Calculated properties

At the DFT-HSE06 level, N on O's site next to N on O's site in InGaZnO4 [P2/m] (Ga and Zn ordered in rows, charge +3, spin 1/2, on the O site with 2 Ga and 2 Zn at a mean 1.99 Å and the O site with 1 Ga and 3 In at a mean 2.15 Å, about Cs symmetry, nucleus: In with 6 O at 2.10 to 2.40 Å and 1 N at 2.35 Å, 2.35 Å from the atom with the most spin) shows a ¹¹⁵In nuclear quadrupole coupling constant of 160 MHz, an electric field gradient asymmetry parameter of 0.65, a spin density integrated over the atom's Voronoi cell of 0.023 electrons, a s-projected spin magnetization within the atom's PAW sphere of 0.005 electrons, a p-projected spin magnetization within the atom's PAW sphere of 0.012 electrons and a N<sub>d</sub>↑ − N<sub>d</sub>↓ in the atom's PAW sphere of 0.010 electrons.
According to DD-PBE0, interstitial H in amorphous In-Zn oxide (In:Zn = 1:2) (156-atom sample no. 2, Fermi level at the conduction band minimum, against ½H2) (remark: a learned potential made the glass; the activation energy is too high, to judge by measurements; corrected for the glass's own relaxation) has a combined formation (lowest) and long-range migration energy, E<sub>f</sub> + E<sub>b</sub>, in the +1 charge state of 0.27 eV.
According to PBE0-D3(BJ)//ωB97X-D3(BJ), gaseous OCH3 (name: methoxy radical) (remark: this method's mean absolute error is over its lab check's limit) has an adiabatic electron affinity E<sub>ea</sub> of 1.37 eV.
At the ωB97M-V//ωB97X-D3(BJ) level, dissociative ionization of gaseous NHCl into NH + Cl⁺ + 2 e⁻ by electron impact (remark: not checked against measurements) shows a thermodynamic threshold energy at 0 K of 15.67 eV.
According to LAK on r2SCAN geometries, a Zn atom (neighbours O at 1.87, 1.89 and 2.09 Å; nearest metal Ga at 2.97 Å; 2.06 Å from the defect) at an O vacancy (charge +1; the missing O was bonded to 1 In, 1 Ga and 2 Zn; nearest metals Ga at 1.7 Å, Zn at 2.1 Å, Zn at 2.2 Å, In at 2.4 Å and Zn at 3.5 Å) in amorphous multicomponent oxide with In, Ga and Zn cations in a mole ratio of 4:2:3 (remark: a learned potential made the glass; this form is never the stable one in HSE06) has a s-projected atomic spin population (PAW sphere) of 0.002 electrons, a p-projected spin density integrated over the atomic PAW sphere of 0.015 electrons and an atomic d spin population ρ<sub>d</sub> within the PAW radius of 0.021 electrons.
According to B3LYP-D4/C-PCM, the third transition state in the aqueous cleavage of the Si-O bond of Si(OH)2F-OSiH3 (a cluster model of SiO2) by NH2OH (by its O) (3 further explicit waters, etchant at 1 mol/L, associative path; at this point: Si-O breaks) has a Si–O distance to the leaving group of 2.287 Å and an imaginary frequency magnitude of 148 cm-1.
According to PBE0-D3(BJ)//ωB97X-D3(BJ), the gas-phase dissociation Hdmap → dmap + H (parent molecule: 1-dimethylamino-2-propanol, dmap: 1-dimethylamino-2-propoxyl radical) (remark: not checked against measurements) has a bond dissociation energy D_0 of 4.21 eV.
According to ωB97M(2)//PBE0-D3(BJ), gaseous Mn(hfac)2 (hfac: hexafluoroacetylacetonato) has an energy of the quartet relative to the sextet of 66.7 kJ/mol.
At the HSE06 on r2SCAN geometries level, an O atom (bonded to 4 Zn; 3.10 Å from the defect) at interstitial H (charge -1; as H on metal; nearest metals Zn at 1.7 Å, Zn at 1.8 Å, Zn at 2.5 Å, Zn at 2.6 Å and Zn at 3.0 Å) in In-Zn-O in the amorphous phase (In:Zn at. ratio 1:3) (remark: such values missed their lab check; a learned potential made the glass; usually not the lowest form at this charge; includes a lasting rearrangement of the glass) shows a ¹⁷O quadrupolar coupling constant C_Q of 3.45 MHz.
At the r2SCAN+rVV10 level, a 6-atom W cluster on bare monoclinic HfO2(-111) (lowest flat-lying form) shows a shortest W-W distance in the cluster of 2.30 Å, a d<sub>min</sub> to surface O of 1.97 Å, a total Bader charge of the cluster of 0.98 e, a Hirshfeld-partitioned net spin moment on the supported cluster of 1.7 μ_B and a cluster/support interaction energy with the isolated cluster kept at its adsorbed geometry (positive for attraction) of 10.41 eV.
At the HISS level, the V<sub>O</sub> defect in zircon-type hafnium silicate (total magnetization (μB): 0 for q = +2, 1 for q = +1) (remark: one charge is never the lowest (negative U); one vibration describes it poorly; such barriers missed their lab check, and real ones can be far lower) shows a classical thermal barrier for hole capture from the 1D configuration-coordinate model, starting charge state +1 of 0.60 eV and an E<sub>b</sub> (Marcus), hole capture, q = +1 of 0.32 eV.
At the DFT-PBEsol level, Al<sub>2</sub>BaSi<sub>2</sub> [I4/mmm, no. 139] (geometry optimized at the r²SCAN level) shows a mean Fermi velocity v<sub>F</sub> of 6.47 ×10⁵ m/s.
According to DFT-HSE06, the B<sub>Si</sub> defect in β-silicon nitride [P6<sub>3</sub>/m, no. 176] (remark: the host's gap may be too narrow; not checked against measurements) has an acceptor level (-1/0) above E<sub>v</sub> of 0.80 eV and an acceptor level (-1/0) below E<sub>c</sub> of 4.96 eV.
At the BEEF-vdW on rescaled rev-vdW-DF2 geometries level, the Cu(100) slab with a single Cl-for-Cu substitution at 3.6 Å depth (remark: the same calculation in rev-vdW-DF2 missed its lab check on pure metals) shows a substitution energy of Cl for Cu (Cl referenced to gas-phase HCl minus ½ H<sub>2</sub>, Cu to solid Cu) of 2.26 eV and an energy of segregation from the corresponding site 5.4 Å deep to this site (negative if favorable) of 0.10 eV.
At the ωB97M-V//ωB97X-D3(BJ) level, the fragmentation pathway [RuO<sub>2</sub>(OH)<sub>2</sub>]⁺ → RuO(OH)<sub>2</sub> + [O]⁺ (gas phase) (remark: not checked against measurements; a ground state's spin is unsure) shows a D(0 K) of 7.31 eV.
At the DFT-HSE06 level, polar orthorhombic (Pca21) Hf<sub>0.5</sub>Zr<sub>0.5</sub>O<sub>2</sub> with La on 6.25% of the cation sites and P on 6.25% of the cation sites (no applied stress, random alloy modelled by one Hf<sub>14</sub>Zr<sub>14</sub>La<sub>2</sub>P<sub>2</sub>O<sub>64</sub> SQS, single-domain, axis convention: 1 the longest axis, 3 parallel to P on the fluorite-referenced branch) (remark: not checked against measurements; the polar phase is strongly distorted; a more distorted form of the stress-free polar phase is lower; uncertain, as one strain is very soft) shows a piezo coefficient d31 of 120.3 pm/V, a piezo coefficient d32 of -128.7 pm/V, a piezo coefficient d15 of -9.4 pm/V and a piezo coefficient d24 of 10.7 pm/V.
At the PBEsol + transition-state theory with r2SCAN vibrations level, the Zr<sub>i</sub> defect in zirconium trialuminide (Al<sub>3</sub>Zr) [I4/mmm, no. 139] (D0₂₃ structure) (remark: the same calculation in r2SCAN missed its lab check on diffusion in compounds; its lowest form is Zr on Al's site plus Al interstitial; a lower path may exist) shows a log10(D<sub>defect</sub>,c / cm² s⁻¹) at 300 °C of -35.0.
At the ωB97X-D3(BJ) level, the product complex (PC) for Rh(CH<sub>2</sub>CHCH<sub>2</sub>)(CO)<sub>2</sub> + HCl → RhCl(CO)<sub>2</sub> + CH<sub>3</sub>CHCH<sub>2</sub> (protolysis, gas phase) (multiplicity: singlet) shows a S<sub>rel</sub> (298 K, 1 bar, separated reactants as zero) of -128.2 J/(mol K) and a net Hirshfeld charge on the first reactant moiety of 0.30 e.
At the HSE06 + Boltzmann transport with a constant mean free path level, skutterudite-type nickel triphosphide (geometry optimized at the r²SCAN level) (remark: the same calculation in r2SCAN missed its lab check) shows a 295 K Hall concentration (unsigned, from the mean Hall coefficient) of 1.49 ×10²² cm⁻³ and a Hall mobility per nanometre of carrier mean free path (T = 295 K) of 1.94 cm2/V·s.
At the r2SCAN+rVV10 level, ZnEt2 adsorbed on fluorinated bixbyite In2O3(111), with 10.1 F per nm² (coverage 0.56 per nm², intact) (remark: not checked against measurements; the gap nearly closes, so it's sensitive to the cell and method; one of several forms of this termination; at best metastable, as a reacted form is lower in r2SCAN+rVV10) shows an adsorption energy (negative if bound) of -1.49 eV.
At the rev-vdW-DF2//r2SCAN+rVV10 level, the etch step *Ru + *F → RuF(g) (the Ru is an adatom, and takes F from the terrace) on Ru(0001) with a terrace F density of 1.0 per nm² (A = 1.01 nm² per surface cell) (remark: not checked against measurements; its electronic state is in doubt; the saddle may be that of another motion) shows a reaction barrier of 0.16 eV and a reverse activation energy from the adsorbed products of 0.00 eV.
At the r2SCAN-D4//ωB97X-D3(BJ) level, the gas-phase dissociation BMeEt → BEt + CH3 (remark: not checked against measurements) shows a bond dissociation energy D_0 of 3.48 eV.
At the a collision-limit estimate on ωB97M(2)//PBE0-D3(BJ) with Lindemann falloff level, the gas-phase reaction Al(CH3CH(CH2)CH3)2(CH3O) → Al(CH3CH(CH2)CH3)(CH3CHCH2)(CH3O) + CH3 (remark: not checked against measurements) shows a log10 of the upper-bound first-order rate constant (s⁻¹) at 300 °C under 100 Pa of N<sub>2</sub> of -11.6.
At the rev-vdW-DF2 level, the W(110) slab with a single Pt-for-W substitution at 4.4 Å depth (remark: this method missed its lab check on pure metals) shows a substitutional formation energy E<sub>form</sub> (Pt supplied by solid platinum, W removed to solid tungsten) of 0.85 eV.
At the r2SCAN ΔSCF on r2SCAN+rVV10 geometries level, an N atom (in C4H12N2Sn; bonded to 2 C and Sn; accepting an H bond from O) of the adsorbed product of the step O-H* + O-Sn(NMe2)3* → (O)2Sn(NMe2)2* + HNMe2 (earlier: Sn(NMe2)4 binds at O-H and loses NMe2 as HNMe2) on OH-terminated amorphous SiO<sub>2</sub> (4.1 OH nm⁻²) (surface coverage 0.69 nm⁻²) (remark: not checked against measurements; one small patch, and a learned potential made the glass; the surface is metastable, as it has a lower form; the product may have lower forms) shows a N 1s core-level shift (CLS) referenced to N with 2 C and one Sn as bonded neighbors in the isolated Sn(NMe2)4 molecule of 1.52 eV, a N 1s BE shift (initial-state only, vs. N bound to 2 C and Sn in TDMASn gas) of 2.08 eV and a final-state (screening) part of the N 1s shift (relative to N bonded to 2 C and Sn in gaseous Sn(NMe2)4) of -0.56 eV.
According to DFT-r2SCAN, the Al<sub>i</sub> defect in Al<sub>3</sub>Pd<sub>2</sub> [P-3m1, no. 164] (remark: this method missed its lab check on diffusion in compounds) has a migration barrier perpendicular to the c axis of 1.05 eV, an E<sub>a</sub> for diffusion in the a–b plane, formation energy included, stoichiometric material at 300 °C of 1.67 eV, a migration energy along the c axis of 0.58 eV and an E<sub>a</sub> of diffusion along [001], formation energy included, stoichiometric material at 300 °C of 1.20 eV.
At the LC-ωPBE-D3(BJ)/SMD//B3LYP-D4 level, the aqueous cleavage of the Si-O bond of Si(OSi(OH)3)2(OH)-OSi(OH)3 (a cluster model of SiO2) by HF (associative pathway, 3 additional explicit waters, etchant concentration 1 mol/L) (remark: this method missed its lab check; in ωB97M-V/SMD it lies below a neighboring minimum, so is no barrier from that side) shows a Gibbs energy of the Si–O cleavage/H-transfer transition state TS2 at 25 °C relative to the reactants at infinite separation of 50.8 kJ/mol.
According to rev-vdW-DF2, Mo(NH<sub>2</sub>)(HF)F/β-Mo<sub>2</sub>N(001) (mixed Mo/N termination) has a nitrogen–hydrogen bond length in the adsorbate of 1.03 Å.
At the HSE06 + Boltzmann transport with a constant relaxation time level, A15 HgZr<sub>3</sub> (geometry optimized at the r²SCAN level) (remark: the same calculation in r2SCAN missed its lab check on Hall coefficients for a constant mean free path) shows a weak-field ordinary Hall coefficient at 295 K of -0.217 ×10⁻¹⁰ m³/C.
According to RPBE//rev-vdW-DF2, CH<sub>3</sub>NCH<sub>2</sub> adsorbed on Si-terminated PtSi(011) (axes b < a < c) (remark: the same calculation in rev-vdW-DF2 missed its lab check) has an adsorption energy E<sub>ads</sub> (negative = bound) of -1.31 eV and a formation energy relative to CH<sub>4</sub>(g), NH<sub>3</sub>(g) and H<sub>2</sub>(g) of 2.01 eV.
According to ωB97M-V//ωB97X-D3(BJ), FCO⁺ formation from gaseous COF<sub>2</sub>⁺ by neutral loss of F (remark: not checked against measurements) has a D(0 K) of 1.75 eV.
According to DFT-PBEsol, the band of the O-H stretch of weakly hydrogen-bonded OH bonded to two Al (one mode per cell) at the reacting site before the step O-HfCl3* + H2O → O-HfCl2(OH)* + HCl (earlier: HfCl4 binds at O-H and loses Cl as HCl) on hydroxyl-terminated α-Al<sub>2</sub>O<sub>3</sub>(0001) (15.3 μ-OH/nm²) (A<sub>cell</sub> = 1.4 nm²) has an average length of the bonds undergoing the stretching vibration of 0.978 Å.